Simulation summary

1. TaN (space group P-6m2), solute Au atoms, Δμi ≤ 0 and vacancy E_f ≥ 0 as the only bounds on the rich limits, no limits from other compounds: optB86b-vdW on r2SCAN geometries (remark: not checked against measurements) equilibrium Ea for interstitial diffusion from the ground-state site, Ta-rich 10.75 eV, equilibrium Ea for interstitial diffusion from the ground-state site, N-rich 13.42 eV
2. V₂N (space group P-31m), solute Si atoms, Δμi ≤ 0 and vacancy E_f ≥ 0 as the only bounds on the rich limits, no limits from other compounds: optB86b-vdW on r2SCAN geometries (remark: not checked against measurements) equilibrium Ea for interstitial diffusion from the ground-state site, V-rich 3.54 eV, equilibrium Ea for interstitial diffusion from the ground-state site, N-rich 5.02 eV
3. Ni₂Si (space group Pnma), solute Os atoms, Δμi ≤ 0 and vacancy E_f ≥ 0 as the only bounds on the rich limits, no limits from other compounds: DFT-r2SCAN (remark: not checked against measurements) equilibrium Ea for interstitial diffusion from the ground-state site, Ni-rich 5.09 eV, equilibrium Ea for interstitial diffusion from the ground-state site, Si-rich 5.88 eV
4. ZrSi₂ (space group Cmcm), solute Ir atoms, Δμi ≤ 0 and vacancy E_f ≥ 0 as the only bounds on the rich limits, no limits from other compounds: RPBE on r2SCAN geometries (remark: not checked against measurements) equilibrium Ea for interstitial diffusion from the ground-state site, Zr-rich 3.18 eV, equilibrium Ea for interstitial diffusion from the ground-state site, Si-rich 3.10 eV
5. Ta₂C (space group P-3m1), solute Sb atoms, Δμi ≤ 0 and vacancy E_f ≥ 0 as the only bounds on the rich limits, no limits from other compounds: optB86b-vdW on r2SCAN geometries (remark: not checked against measurements) equilibrium Ea for interstitial diffusion from the ground-state site, Ta-rich 7.41 eV, equilibrium Ea for interstitial diffusion from the ground-state site, C-rich 8.41 eV
6. Ta₄N₅ (space group I4/m), solute Cr atoms, Δμi ≤ 0 and vacancy E_f ≥ 0 as the only bounds on the rich limits, no limits from other compounds: RPBE on r2SCAN geometries (remark: not checked against measurements; this route is in doubt) equilibrium Ea for interstitial diffusion from the ground-state site, Ta-rich 4.57 eV, equilibrium Ea for interstitial diffusion from the ground-state site, N-rich 6.33 eV
7. MoC (space group P-6m2), solute Cr atoms, Δμi ≤ 0 and vacancy E_f ≥ 0 as the only bounds on the rich limits, no limits from other compounds: optB86b-vdW on r2SCAN geometries (remark: not checked against measurements) equilibrium Ea for interstitial diffusion from the ground-state site, Mo-rich 7.26 eV, equilibrium Ea for interstitial diffusion from the ground-state site, C-rich 7.71 eV
8. Ta₂N (space group P-31m), solute V atoms, Δμi ≤ 0 and vacancy E_f ≥ 0 as the only bounds on the rich limits, no limits from other compounds: DFT-r2SCAN (remark: not checked against measurements) equilibrium Ea for interstitial diffusion from the ground-state site, Ta-rich 7.14 eV, equilibrium Ea for interstitial diffusion from the ground-state site, N-rich 8.68 eV
9. W (space group Pm-3n), solute Be atoms: RPBE on r2SCAN geometries (remark: the same calculation in r2SCAN missed its lab check) equilibrium activation energy for diffusion by the interstitial mechanism, relative to its most stable site 2.79 eV
10. Mo₂C (space group Pbcn), solute Os atoms, Δμi ≤ 0 and vacancy E_f ≥ 0 as the only bounds on the rich limits, no limits from other compounds: PBEsol on r2SCAN geometries (remark: not checked against measurements) equilibrium Ea for interstitial diffusion from the ground-state site, Mo-rich 5.63 eV, equilibrium Ea for interstitial diffusion from the ground-state site, C-rich 5.93 eV
11. VN (space group P-6m2), solute Mo atoms, Δμi ≤ 0 and vacancy E_f ≥ 0 as the only bounds on the rich limits, no limits from other compounds: optB86b-vdW on r2SCAN geometries (remark: not checked against measurements; this route is in doubt) equilibrium Ea for interstitial diffusion from the ground-state site, V-rich 11.63 eV, equilibrium Ea for interstitial diffusion from the ground-state site, N-rich 14.36 eV
12. Nb4N3 (space group I4/mmm), dissolved V, rich limits set by the pure elements or spontaneous vacancies, ignoring other compounds: DFT-r2SCAN (remark: not checked against measurements) equilibrium Ea for interstitial diffusion from the ground-state site, Nb-rich 7.70 eV, equilibrium Ea for interstitial diffusion from the ground-state site, N-rich 9.32 eV